DFT results

compound; case; theory; remark; result
the reaction SiH3OC(CH3)(CHC(CH3)(O))* → acac* + SiH3* on Si-terminated IrSi(011) (axes b < a < c); acac: acetylacetonate; harmonic transition-state theory on r²SCAN+rVV10//rev-vdW-DF2; "the same calculation in rev-vdW-DF2 missed its lab check on barriers; the path may rise further; it probably has a faster way to split; only an estimate, as no saddle converged; further bonds break past the saddle"; "log10(k_rev/s⁻¹) at 300 °C, per site at unit coverages -7.2; common logarithm of the reaction probability per molecule striking the surface from the gas at 300 °C 0.0"
reaction Al(C2H5)(Cp)* → Al(Cp)* + C2H5* on Al-terminated θ-CuAl2(001); -; harmonic transition-state theory on RPBE//rev-vdW-DF2; the path may not begin at the reactant's pose; log10(k_rev/s⁻¹) at 300 °C, per site at unit coverages 1.7
reaction Mo(Cp)* → Mo* + (Cp)* on Si-terminated tetragonal MoSi2(112); -; harmonic transition-state theory on optB88-vdW//rev-vdW-DF2; "the same calculation in rev-vdW-DF2 missed its lab check on barriers; the surface itself rearranges; a much lower path may exist"; log10(k_rev/s⁻¹) at 300 °C, per site at unit coverages 8.9
CCCC* dissociation to 2 C2* on CsCl-type RuSi(110) with Ru/Si termination; -; harmonic transition-state theory on r²SCAN+rVV10//rev-vdW-DF2; the same calculation in rev-vdW-DF2 missed its lab check on barriers; log10(k_rev/s⁻¹) at 300 °C, per site at unit coverages 4.4
reaction Ru(Me-amd)(CO)* → Ru(CO)* + Me-amd* on Al-terminated RuAl(100); Me-amd: N,N'-dimethylacetamidinate; harmonic transition-state theory on r²SCAN+rVV10//rev-vdW-DF2; "the same calculation in rev-vdW-DF2 missed its lab check on barriers; a lower minimum than the products' lies just after the saddle"; log10(k_rev/s⁻¹) at 300 °C, per site at unit coverages 6.6
the reaction Mo(N(CH3)2)(NH)* → Mo(HN(CH3)2)N* on Mo/N-terminated β-Mo2N(001); -; harmonic transition-state theory on r²SCAN+rVV10//rev-vdW-DF2; "the same calculation in rev-vdW-DF2 missed its lab check on barriers; the program warned about an electronic state"; base-10 logarithm of the reverse reaction rate constant in s⁻¹ at 300 °C 0.6
the reaction SiFI3* → SiFI2* + I* on Si-terminated TaSi2(10-12); -; harmonic transition-state theory on rev-vdW-DF2; "this method missed its lab check on barriers; the surface itself rearranges"; log10(k_rev/s⁻¹) at 300 °C, per site at unit coverages -3.0
the reaction H2O* + I* → HI* + OH* on Al-terminated γ-TiAl(110); -; harmonic transition-state theory on rev-vdW-DF2; this method missed its lab check on barriers; log10(k_rev/s⁻¹) at 300 °C, per site at unit coverages 11.1
*Al(CH3)2Cl → *Al(CH3)2 + *Cl on the Al/Co-terminated CoAl(110) facet; -; harmonic transition-state theory on r²SCAN+rVV10//rev-vdW-DF2; "the same calculation in rev-vdW-DF2 missed its lab check on barriers; it probably has a faster way to split; no saddle was found on the path; the slab's lower magnetic state isn't used"; "log10(k_rev/s⁻¹) at 300 °C, per site at unit coverages 10.3; common logarithm of the reaction probability per molecule striking the surface from the gas at 300 °C 0.0"
the reaction TiI4* → TiI3* + I* on Si-terminated C54-TiSi2(111); -; harmonic transition-state theory on RPBE//rev-vdW-DF2; "the saddle has no imaginary mode on a rigid slab; the saddle is mainly another motion than the bond's breaking"; "log10(k_rev/s⁻¹) at 300 °C, per site at unit coverages 5.7; common logarithm of the reaction probability per molecule striking the surface from the gas at 300 °C -7.6"
H2* → 2 H* on Si-precovered Ir(111) (16.5 Si/nm²); 1.03 nm² cell; harmonic transition-state theory on rev-vdW-DF2; "this method missed its lab check on clean surfaces' barriers; the layer has a lower arrangement that the search missed; the layer is metastable"; "log10(k_rev/s⁻¹) at 300 °C, per site at unit coverages -2.0; common logarithm of the reaction probability per molecule striking the surface from the gas at 300 °C -7.0"
the reaction RhH(PF3)4* → RhH(PF3)3* + PF3* on Rh(111) precovered with 5.1 P per nm²; 1.57 nm² cell; harmonic transition-state theory on r²SCAN+rVV10//rev-vdW-DF2; "the same calculation in rev-vdW-DF2 missed its lab check on clean surfaces' barriers; the surface itself rearranges; the slab's lower magnetic state isn't used"; log10(k_rev/s⁻¹) at 300 °C, per site at unit coverages -13.4
the reaction star-C4* → CCC* + C* on Si-terminated CoSi2(111); star-C4: three bare carbon atoms around a fourth; harmonic transition-state theory on r²SCAN+rVV10//rev-vdW-DF2; "the same calculation in rev-vdW-DF2 missed its lab check on barriers; the surface itself rearranges; a lower minimum than the products' lies just after the saddle"; log10(k_rev/s⁻¹) at 300 °C, per site at unit coverages 3.3
reaction MoCp(NO)* → Mo(Cp)* + NO* on Mo(111); -; harmonic transition-state theory on RPBE//rev-vdW-DF2; "only an estimate, as no saddle converged; a reactant or product has no intact minimum"; log10(k_rev/s⁻¹) at 300 °C, per site at unit coverages 1.2
reaction Ru(EtCp)(dmpd)* + H* → Ru(EtCp)* + Hdmpd* on Ru(0001); Hdmpd: 2,4-dimethyl-1,3-pentadiene, dmpd: 2,4-dimethylpentadienyl; harmonic transition-state theory on RPBE//rev-vdW-DF2; "the path may rise further; only an estimate, as no saddle converged"; log10(k_rev/s⁻¹) at 300 °C, per site at unit coverages -14.3
loss of one H atom from adsorbed SiH(CH3)3 to the Cu(111) surface, leaving Si(CH3)3* and H*; -; harmonic transition-state theory on RPBE//rev-vdW-DF2; -; "log10(k_rev/s⁻¹) at 300 °C, per site at unit coverages 9.9; common logarithm of the reaction probability per molecule striking the surface from the gas at 300 °C -9.5"
*AlH3I → *AlH2I + *H on the Al/Sc-terminated Al3Sc(111) facet; -; harmonic transition-state theory on rev-vdW-DF2; "this method missed its lab check on barriers; the saddle has no imaginary mode on a rigid slab"; log10(k_rev/s⁻¹) at 300 °C, per site at unit coverages 6.0
*SiH3I → *SiH2I + *H on the Ni/Si-terminated NiSi(111) facet; -; harmonic transition-state theory on RPBE//rev-vdW-DF2; DFT didn't follow the whole path; "log10(k_rev/s⁻¹) at 300 °C, per site at unit coverages -0.2; common logarithm of the reaction probability per molecule striking the surface from the gas at 300 °C -7.5"
SiH3SiH2* → SiH3* + SiH2* on W(110); -; harmonic transition-state theory on rev-vdW-DF2; "this method missed its lab check on barriers; the path may rise further; the barrier may be far too high, as the path may not begin at the reactant's lowest pose; only an estimate, as no saddle converged; further bonds break past the saddle"; log10(k_rev/s⁻¹) at 300 °C, per site at unit coverages -6.6
*Ti(NH3)Br2 → *Ti(NH3)Br + *Br on the N/Ti-terminated TiN(100) facet; -; harmonic transition-state theory on optB88-vdW//rev-vdW-DF2; "the same calculation in rev-vdW-DF2 missed its lab check on barriers; a lower minimum than the products' lies just after the saddle"; log10(k_rev/s⁻¹) at 300 °C, per site at unit coverages 13.1
the reaction SiI3* → SiI2* + I* on Ni-terminated δ-Ni2Si(100) (axes b < a < c); -; harmonic transition-state theory on rev-vdW-DF2; "this method missed its lab check on barriers; a bond is so stretched that an adsorbate may be little more than its pieces; no saddle was found on the path"; log10(k_rev/s⁻¹) at 300 °C, per site at unit coverages 5.0
the reaction Ni(iPr-dad)2* → Ni(iPr-dad)* + iPr-dad* on Si-terminated NiSi2(111); iPr-dad: 1,4-diisopropyl-1,4-diazabutadiene; harmonic transition-state theory on RPBE//rev-vdW-DF2; "the path may rise further; only an estimate, as no saddle converged"; "log10(k_rev/s⁻¹) at 300 °C, per site at unit coverages -15.6; common logarithm of the reaction probability per molecule striking the surface from the gas at 300 °C -19.1"
AlBrI_ads → AlI_ads + Br_ads on aluminum-terminated Al3Ta(110); -; harmonic transition-state theory on optB88-vdW//rev-vdW-DF2; "the same calculation in rev-vdW-DF2 missed its lab check on barriers; the surface itself rearranges"; log10(k_rev/s⁻¹) at 300 °C, per site at unit coverages 12.2
*SiClI3 → *SiClI2 + *I on the Co/Si-terminated CoSi(100) facet; -; harmonic transition-state theory on RPBE//rev-vdW-DF2; -; "log10(k_rev/s⁻¹) at 300 °C, per site at unit coverages 5.6; common logarithm of the reaction probability per molecule striking the surface from the gas at 300 °C 0.0"